Q: What does revPBE give for NbMoN2 (Cm) (+1% biaxial strain in the (001) plane)?
A: The N(E) within ~0.4 eV of EF is 0.384 states/eV per atom.

Q: What does DFT (PBE) give for CuCo5Se8 (F-43m)?
A: The N(E) within ~0.4 eV of EF is 0.555 states/eV per atom.

Task: estimate the r2SCAN+SOC result for WTiS4 (Imma) (remark: doubtful: the average over energy may be far from the value at the Fermi level itself, and can even change the other way).
Answer: N(E) within ~0.4 eV of EF 0.477 states/eV per atom

Task: estimate the DFT (r2SCAN) result for GePd₄Si (Pmmn) (under an applied pressure of 4 GPa).
Answer: N(E) within ~0.4 eV of EF 0.410 states/eV per atom